Computed values

## gas-phase ion-pair formation e⁻ + GaH2(OtBu) → GaH(OtBu)⁺ + H⁻ + e⁻
CCSD(T)//ωB97X-D3(BJ) results
remark: not checked against measurements
reaction threshold energy from thermochemistry at 0 K: 9.37 eV

## amorphous InGaZnO4, O atom (bonded to 2 Ga and 1 Zn; 3.24 Å from the defect) at an O vacancy holding one H (charge +1; as H on metal; the missing O was bonded to 1 In, 1 Ga and 2 Zn; nearest metals Ga at 1.9 Å, In at 2.3 Å, Zn at 2.6 Å, Zn at 3.1 Å and In at 3.6 Å)
LAK on r2SCAN geometries results
remark: such values missed their lab check; a learned potential made the glass; includes a lasting rearrangement of the glass
¹⁷O QCC (C_Q): 5.38 MHz

## alpha-quartz germanium(IV) oxide (P3121), oxygen divacancy, global-minimum configuration found for each charge state
HSE06 results
remark: the supercell may bias an open shell's anisotropy; not checked against measurements
hydrostatic strain-induced shift in formation energy for charge state q = -1 at ΔV/V = -1.5%, with EF at the valence band maximum: -21 meV
hydrostatic strain-induced shift in formation energy for charge state q = -1 at ΔV/V = +1.5%, with EF at the valence band maximum: 16 meV
ΔE_form (-2% biaxial strain, (001) plane, q = -1, EF at VBM): -28 meV
ΔE_form (+2% biaxial strain, (001) plane, q = -1, EF at VBM): -15 meV
change in defect formation energy at -1% strain under uniaxial stress along [100] for charge state -1, most favorable orientation, Fermi level at the VBM: -2 meV
change in defect formation energy at +1% strain under uniaxial stress along [100] for charge state -1, most favorable orientation, Fermi level at the VBM: -4 meV

## Me-amd loss from adsorbed Al(Me-amd)(C2H5), giving Al(C2H5)* + Me-amd*, on Al/Ir-terminated IrAl(110), Me-amd: N,N'-dimethylacetamidinate
r2SCAN+rVV10//rev-vdW-DF2 results
remark: the same calculation in rev-vdW-DF2 missed its lab check; the saddle has no imaginary mode on a rigid slab
barrier height from the adsorbed reactant to the transition state: 0.26 eV

## ZrF4(100) in the β phase, ligand transfer F* + Sn(acac)2 → acac* + SnF(acac), which hands acac to a top Zr atom (originally bonded to 6 F), cell area 1.54 nm²
r2SCAN+rVV10 results
r(O-Zr) at the TS, bond formed: 2.06 Å
r(Sn-F) at the TS, bond formed: 2.52 Å
Sn-O distance at the transition state, a bond that the reaction breaks, shorter of two: 2.31 Å
r‡(Sn-O), longer of two cleaved bonds: 2.78 Å
F-Zr separation at the saddle point (bond broken in the reaction): 1.96 Å
lower bound on the imaginary frequency of the transition state: 38 cm^-1

## aqueous SiF3-OSi(OH)3 + H2PO4⁻ reaction (Si–O cleavage, SiO2 cluster model), 3 additional explicit water molecules, 1 M etchant, associative mechanism
ωB97M-V/SMD//B3LYP-D4 results
remark: this method missed its lab check
gas-phase electronic contribution to ΔG‡ at 25 °C: -24.4 kJ mol⁻¹
continuum solvation correction ΔΔG_solv to the free-energy barrier at 25 °C: 56.8 kJ mol⁻¹
ΔZPVE term in ΔG‡ (25 °C): -0.4 kJ mol⁻¹
ΔH‡_thermal (25 °C, excl. ZPE): -2.2 kJ mol⁻¹
−TΔS‡ at 25 °C: 5.4 kJ mol⁻¹

## monoclinic P21/c ZrO2 with 3.12% cation-site Ca doping and 1.56% of O sites vacant for charge compensation, epitaxial constraint: polar phase (001), biaxial strain -2%, orientation of lowest energy for this phase, 1 SQS, Zr31CaO63
r2SCAN+rVV10 results
average Z*_Born(Ca): 2.59 e
average Z*_Born(Zr): 5.28 e
average Z*_Born(O): -2.64 e

## a-InZnO (In:Zn = 5:1), In atom (bonded to 5 O; 3.73 Å from the defect) at an O vacancy holding one H (charge +1; as H on metal; the missing O was bonded to 1 In and 2 Zn; nearest metals In at 1.8 Å, Zn at 2.1 Å, Zn at 2.7 Å, In at 3.6 Å and In at 3.6 Å)
LAK on r2SCAN geometries results
remark: such values missed their lab check, which had only other elements; a learned potential made the glass
¹¹⁵In C_Q: 225 MHz

## SiH2(NMe2)2 adsorbed on α-cristobalite SiO2(101) with 4.9 single silanols per nm², coverage 0.61 per nm², intact
RPBE-D3//r2SCAN+rVV10 results
remark: the same calculation in r2SCAN+rVV10 missed its lab check
ΔE_ads (negative means binding): -0.86 eV

## zinc-blende Si0.5Ge0.5, Si-site vacancy, an ordered alloy, charge -2, spin 1, about C3v symmetry, nucleus: Si with 4 Ge at 2.40 to 2.44 Å, 4.45 Å from the atom with the most spin, mean of 3 alike
HSE06 results
remark: the ground state is unsure; rough, as it's sensitive to the k-mesh; the isotropic part lacks core polarization
²⁹Si isotropic hyperfine coupling constant: -5.43 MHz
axial spin-dipolar term b of the ²⁹Si A-tensor (A∥ = a_iso + 2b): -1.05 MHz

## N_O in amorphous In-Ga-Zn-O (In:Ga:Zn = 4:2:3), threefold O site in the pristine host, with Ga at 1.85 Å and In at 2.09 and 2.14 Å
DD-PBE0 results
remark: a learned potential made the glass; not checked against measurements, and a related check on crystals missed; one site in one model; includes a lasting rearrangement of the glass
reaction energy for filling the oxygen vacancy with ½N2 (charge state 0 → -1, Fermi level at the CBM, negative if favorable): 0.32 eV
reaction energy for filling the oxygen vacancy with ½N2 (charge state +2 → -1, Fermi level at the CBM, negative if favorable): -0.31 eV

## amorphous In-Zn oxide (In:Zn = 1:2), O atom (bonded to 2 In and 1 Zn at 1.94 to 2.10 Å), defect-free, quenched sample 2
r2SCAN with semicore states results
remark: such values missed their lab check; a learned potential made the glass
¹⁷O QCC (C_Q): -3.78 MHz